Simulation summary

| Compound | Space group | Case | Method | Remark | Result |
|---|---|---|---|---|---|
| hydroxylated wurtzite ZnO(0001) with a bridging OH density of 5.6 × 10¹⁴ cm⁻² | - | I atom (bonded to Zn of the surface; accepting an H bond from O; one of 2 alike) of reacted SiH2I2 (split into SiH2 (on O) and 2 × I (on Zn)), coverage 0.92 × 10¹⁴ cm⁻² | HSE06 ΔSCF on r2SCAN+rVV10 geometries | not checked against measurements; the slab has an unscreened polarization field; other products may be lower | I 3d5/2 core-level shift (CLS) from the line of I bound to Si in gas-phase SiH2I2 -4.18 eV |
| zinc blende gallium monoarsenide | F-43m | Rh dopant on a Ga site (Rh_{Ga}) | DD-RSH-CAM | unreliable, as a larger cell changes the relaxation energy greatly | lattice relaxation energy for electron capture by the +1 charge state 0.34 eV |
| monoclinic zirconium oxide | - | Ir dopant on a Zr site (Ir_{Zr}), charge -2, spin 1/2, about C1 symmetry, nucleus: O with 1 Ir at 1.93 Å and 2 Zr at 2.03 to 2.14 Å, 1.93 Å from the atom with the most spin | PBEsol on HSE06 geometries | this charge is never the stable one | ¹⁷O hyperfine coupling (Axx + Ayy + Azz)/3 -1.61 MHz; uniaxial hyperfine constant b of the oxygen-17 nucleus (A∥ = a + 2b) -18.6 MHz; nuclear quadrupole coupling constant of ¹⁷O -3.08 MHz; spin density integrated over the atom's Voronoi cell 0.125 electrons |
| wurtzite aluminium nitride | - | Cr dopant on an Al site (Cr_{Al}), M_tot = 4 μ_B at q = -1, M_tot = 5 μ_B at q = -2 | DD-r2SCAN | such values missed their lab check | vertical emission energy for radiative electron capture at charge state -1 0.23 eV; optical ionization energy (vertical) for electron detrapping from charge -2 1.76 eV; photon energy of vertical emission on hole capture at charge -2, if radiative 4.89 eV; Franck-Condon photoionization energy for hole release from charge -1 6.42 eV |
| gallium dangling bond back-bonded to three nitrogen atoms near the interface of SiO2 on polar Al0.25Ga0.75N faces | - | 0.6 Å into the Al0.25Ga0.75N from interface 1, the metal face, (0001), of Al0.25Ga0.75N against SiO2, total charge 0, reaction: among the atoms of Ga• + HCl, a step that breaks Ga-Cl, Ga-H, Ga-O and Cl-H and forms Al-Cl and O-H | hybrid DFT (HSE06) | one path at one site in one model; a more direct path may be much lower; not checked against measurements | energy at the top of the minimum-energy path relative to the unreacted neutral dangling bond and isolated HCl -0.03 eV |
| O-precovered Ru(0001) (0.25 ML, hcp sites, 2×2) | - | surface Ru atom (bonded to 9 Ru, and to Cl of the adsorbate; 1.2 Å below the adsorbate-free surface's top heavy atom) beside intact adsorbed GeCl4, coverage 0.99 × 10¹⁴ cm⁻² | r2SCAN ΔSCF on r2SCAN+rVV10 geometries | its lab check passed, but had no case like this; at best metastable, as a reacted form is lower | Ru 3d5/2 binding energy (referenced to the Fermi level, calibrated to one measured line) 279.60 eV; Ru 3d5/2 binding energy shift relative to the substrate peak -0.40 eV; ΔBE_initial(Ru 3d5/2) vs. substrate peak -0.36 eV; Ru 3d5/2 core-level shift from the substrate line (final-state part only) -0.04 eV |
| theta-aluminium oxide | - | N-F pair (N_{O}–F_{O}), charge +1, spin 1/2, on the O site with 3 Al at a mean 1.83 Å and the O site with 3 Al at a mean 1.79 Å, about C1 symmetry, nucleus: Al with 3 O at 1.75 to 1.79 Å and 1 N at 1.83 Å, 1.83 Å from the atom with the most spin | hybrid DFT (HSE06) | the isotropic part lacks core polarization | smallest-magnitude principal value of the ²⁷Al hyperfine tensor -31.7 MHz; intermediate-magnitude principal value of the ²⁷Al hyperfine tensor -32.5 MHz; ²⁷Al principal hyperfine constant Aii (largest in magnitude) -34.5 MHz |
| non-crystalline In2O3 | - | nearest metal to an H on metal at interstitial H (charge -1) | DFT (r2SCAN) | such values missed their lab check, which had only other elements; a learned potential made the glass; some sites aren't minima in HSE06; some sites include a lasting rearrangement of the glass; most sites probably have a lower form | average absolute ¹¹⁵In quadrupole coupling constant C_Q over 28 sites occupied by In 220 MHz; smallest absolute ¹¹⁵In quadrupole coupling constant C_Q among 28 sites where the atom is In 78 MHz; maximum magnitude of the ¹¹⁵In quadrupolar coupling constant C_Q over 28 In sites 481 MHz; ¹¹⁵In NQCC (C_Q) magnitude scatter (1σ, N = 28 In sites) 86 MHz; mean abs(C_Q) of ¹¹⁵In over 8 sites coordinated by 4 O and 1 H 206 MHz; mean abs(C_Q) of ¹¹⁵In over 16 sites coordinated by 5 O and 1 H 232 MHz |
| a-In-Zn-O (cation ratio In:Zn = 1:2) | - | Zn atom (bonded to 4 O at 1.96 to 2.04 Å) (the lower in coupling of 2 such), defect-free, melt-quenched sample 4 | DFT (r2SCAN) | such values missed their lab check; a learned potential made the glass | C_Q(⁶⁷Zn) 14.8 MHz; quadrupole asymmetry parameter η 0.70 |
| amorphous In-Ga oxide (In:Ga = 3:1) | - | Ga atom (neighbours O at 1.82, 1.85 and 1.87 Å; H at 1.57 Å; nearest metal In at 3.24 Å; 1.57 Å from the defect) at interstitial H (charge -1; as H on metal; nearest metals Ga at 1.6 Å, In at 2.4 Å, In at 3.1 Å, In at 3.3 Å and Ga at 3.6 Å) | HSE06 on r2SCAN geometries | such values missed their lab check; a learned potential made the glass; usually not the lowest form at this charge; includes a lasting rearrangement of the glass | gallium-71 quadrupolar coupling C_Q -16.9 MHz; quadrupole asymmetry parameter η 0.69 |
| amorphous InGaZnO4 of low density (4.75 g/cm³) | - | In atom (neighbours O at 2.05, 2.11, 2.13, 2.14 and 2.23 Å; nearest metal Zn at 2.94 Å; 4.37 Å from the defect) at an O vacancy holding one H (charge 0; as H on metal; the missing O was bonded to 2 In, 1 Ga and 1 Zn; nearest metals In at 1.9 Å, In at 2.5 Å, Zn at 2.6 Å, Ga at 2.9 Å and Zn at 3.4 Å) | DFT (r2SCAN) | a learned potential made the glass; it may ionize in a larger cell; this form is never the stable one in HSE06 | atomic s spin population ρs in the PAW sphere 0.005 electrons; p-orbital spin population in the atom's PAW sphere -0.001 electrons; d-projected spin population within the atomic PAW sphere 0.000 electrons |
| single interstitial Zn atom in a-NbN | - | relaxation started from the biggest holes in the network, averaged over sites | RPBE on r2SCAN geometries | not checked against measurements; a learned potential made the glass; an estimate, as the glass settled further at some sites | solution energy relative to bulk Zn 1.21 eV |
| wurtzite gallium mononitride | - | F-P pair (F_{i}–P_{N}), M_tot = 0 μ_B at q = +1, M_tot = 1 μ_B at q = 0 | HISS + one-dimensional multiphonon theory with HSE06 coupling | one charge is never the lowest (negative U); one vibration describes it poorly; other routes probably dominate; such values missed their lab check badly, and real capture can be far faster | electron capture cross section by direct multiphonon emission at 300 K for the defect in charge state +1 1.3e-15 cm² |
| 4H-carborundum | - | vacancy-N pair (Vac_{C}–N_{C}), at the h site of C and the k site of C, spin moment 1 μB in charge state 0 and 0 μB in charge state -1 | DD-r2SCAN | such values missed their lab check | energy released on relaxing charge state 0 from the equilibrium geometry of charge state -1 to its own 0.50 eV; Huang–Rhys factor S for relaxation in charge state 0 from the geometry of charge state -1 9.8; effective phonon energy ħΩ in charge state 0, along the 0/-1 configuration coordinate 46 meV; energy released on relaxing charge state -1 from the equilibrium geometry of charge state 0 to its own 0.55 eV; Huang–Rhys factor S for relaxation in charge state -1 from the geometry of charge state 0 9.6; effective phonon energy ħΩ in charge state -1, along the 0/-1 configuration coordinate 52 meV |
| dimerized Si0.5Ge0.5(100)-(2×1) with all dimer atoms singly capped by chlorine | - | etch step (*Si)GeCl3 + *Si-Cl → *Si-*Si + GeCl4(g), where the two that stay were already bonded before the step (GeCl4 leaving, with a neighbour's Cl; once the site has reacted with 2 HCl), at the Ge atom initially coordinated to three Cl at 2.15, 2.16 and 2.16 Å and one Si at 2.45 Å, breaking the 2.45 Å bond, 1.22 nm² supercell | HSE06-D3(BJ)//r2SCAN+rVV10 | includes the strain of a crowded layer; its electronic state is in doubt; its k-points omit Γ, so the gap may be too wide; one random arrangement of the alloy; the saddle covers only part of the step | calculated energy gap Eg of the thin slab with its surface states at the transition state 0.30 eV |
| a-Ga-Zn-O (cation ratio Ga:Zn = 1:5) | - | Zn atom (bonded to 4 O; 3.75 Å from the defect) at interstitial H (charge -1; as a hydroxyl; nearest metals Zn at 2.3 Å, Zn at 2.3 Å, Zn at 2.4 Å, Zn at 2.4 Å and Zn at 2.5 Å) | HSE06 on r2SCAN geometries | such values missed their lab check; a learned potential made the glass; it may ionize in a larger cell; metals trap two of the electrons, and in HSE06 such forms are almost never as stable as charge +1; includes a lasting rearrangement of the glass; the sign means little, as η is near 1 | C_Q(⁶⁷Zn) 9.0 MHz |
| Si(100)-(2×1), with one Cl on each dimer atom | - | etch step (*Ge)2(*SiCl)SiCl + Cl(g) → (*Ge)(*SiCl)SiCl2 + *Ge• (Cl• breaking the Si-Ge back bond, from the Si side; Ge in place of two of the site's Si neighbours), 1.18 nm² cell | HSE06-D3(BJ)//r2SCAN+rVV10 | not checked against measurements; without the halogen atom's spin-orbit coupling | adsorption energy of the reactant in the initial state, negative when bound -0.24 eV |
| pristine Ir(111) | - | band of the skeletal bend at CH bonded to two C and Ir (mixed with the skeletal bend at Ir bonded to two C and 9 Ir; bend of CH bonded to two C and Ir; the highest in wavenumber of 3 such; 2 modes per cell) at the reacting site before the step C5H5* + H* → CpH (earlier: CpH dissociates at a bond to H), supercell cross-section 1.0 nm² | r2SCAN+rVV10 | not checked against measurements | out-of-plane IR intensity per cell 0.6 km/mol |
| Aurivillius-phase strontium bismuth tantalum oxide | Cmc21 | interstitial Cr (Cr_{i}) | hybrid DFT (HSE06) | a lower state may be missing; less sure for a partly filled d or f shell; an unsure finite-size correction; the host's gap is unsure; this method missed its lab check | charge-state transition level (6+/5+) referenced to the VBM 0.62 eV; charge-state transition level (6+/5+) under the CBM 3.14 eV |
| cubic trimolybdenum silicide | Pm-3n | Ti dissolved, element-rich limits at μi = μi(pure element) or where a vacancy formation energy reaches zero, other compounds neglected | DFT (r2SCAN) | this method missed its lab check | equilibrium activation energy for diffusion by the Mo vacancy mechanism, relative to its most stable site (Mo-rich limit) 5.51 eV; equilibrium Ea for Mo-vacancy-assisted diffusion from the ground-state site, Si-rich 5.07 eV |
| cod* → cyclo[CCH2CH2CHCHCH2CH2CH]* + H* step on a Rh(100) slab | - | cod: 1,5-cyclooctadiene | harmonic transition-state theory on RPBE//rev-vdW-DF2 | - | log10 k_fwd (s⁻¹) at 200 °C 8.2; log10 k_fwd (s⁻¹) at 300 °C 9.0; log10 k_fwd (s⁻¹) at 400 °C 9.5; log10 of the reverse rate constant in s⁻¹ at 300 °C, per site at unit coverages 6.3; log10 of the reaction probability per incident gas molecule at 300 °C -6.2 |
| bare Cu(111) surface | - | C atom (in C10H14CuO4; bonded to H, 2 C and Cu) of the adsorbed product of the step Cu(acac)2 → Cu(acac)* + acac*, coverage 1.14 × 10¹⁴ cm⁻² | RPBE ΔSCF on r2SCAN+rVV10 geometries | its lab check passed, but had no case like this; the product may have lower forms | C 1s binding energy (referenced to the Fermi level, calibrated to one measured line) 284.11 eV |
| intermediate in the gas-phase ligand-exchange reaction GaF3 + SnCl4 → GaClF2 + SnCl3F | - | singlet spin state, old bonds retained alongside the new | r2SCAN-D4//ωB97X-D3(BJ) | not checked against measurements | enthalpy at 298 K with respect to the infinitely separated reactants -83.8 kJ/mol |
| hydroxylated monoclinic HfO2(001), with 7.6 bridging OH per nm², then modified (OH replaced by Br: 5.7 per nm²) | - | recoil ejection of HfBr from the surface, kick away from the surface along its normal, on HfBr as a whole incl. bridging ligands, 4 Hf-O, 1 Hf-Br and 1 Br-Hf anchoring bonds, Hf 2.67 Å below the topmost atom, 1.06 nm² cell, 0 K | DFT (r2SCAN) | on a coarse k-mesh that may miss the band edges | calculated bandgap (Eg) of the slab model before recoil momentum is imparted 3.41 eV |